r2SCAN + Boltzmann transport with a constant relaxation time run on monoclinic Ni4B3, DFT-r2SCAN optimised structure, b_0 < a_0 < c_0 (remark: this method missed its lab check on Hall coefficients for a constant mean free path; a component's sign depends on the scattering that is assumed) finished: ordinary Hall coefficient R_0 in the weak-field limit at 295 K, averaged over directions (negative for electron-like carriers) = 0.664 ×10⁻¹⁰ m³/C
HSE06 + Boltzmann transport with a constant mean free path run on NbSn2 (Fddd, no. 70), r2SCAN-relaxed structure, a < b < c (remark: the same calculation in r2SCAN missed its lab check; a component's sign depends on the scattering that is assumed) finished: ordinary R_H at 295 K (H ∥ a, low-field limit, negative if electron-like) = -1.69 ×10⁻¹⁰ m³/C, ordinary low-field Hall coefficient R_H for B ∥ b at 295 K (negative for electrons) = 3.50 ×10⁻¹⁰ m³/C, low-field ordinary Hall coefficient R_H at 295 K for B ∥ c = -1.69 ×10⁻¹⁰ m³/C, ordinary Hall coefficient R_0 in the weak-field limit at 295 K, averaged over directions (negative for electron-like carriers) = 0.040 ×10⁻¹⁰ m³/C
r2SCAN + Boltzmann transport with a constant mean free path run on Mg2Rh (I4/mmm, no. 139), at the r2SCAN equilibrium geometry (remark: this method missed its lab check) finished: ordinary R_H at 295 K (H ∥ a, low-field limit, negative if electron-like) = 0.650 ×10⁻¹⁰ m³/C, low-field ordinary Hall coefficient R_H at 295 K for B ∥ c = 3.55 ×10⁻¹⁰ m³/C, ordinary Hall coefficient R_0 in the weak-field limit at 295 K, averaged over directions (negative for electron-like carriers) = 1.62 ×10⁻¹⁰ m³/C
HSE06 + Boltzmann transport with a constant mean free path run on MgPd5P (P4/mmm, no. 123), at the r2SCAN equilibrium geometry (remark: the same calculation in r2SCAN missed its lab check; the mean Hall coefficient's sign depends on the scattering that is assumed) finished: ordinary R_H at 295 K (H ∥ a, low-field limit, negative if electron-like) = 5.16 ×10⁻¹⁰ m³/C, low-field ordinary Hall coefficient R_H at 295 K for B ∥ c = 0.198 ×10⁻¹⁰ m³/C, ordinary Hall coefficient R_0 in the weak-field limit at 295 K, averaged over directions (negative for electron-like carriers) = 3.50 ×10⁻¹⁰ m³/C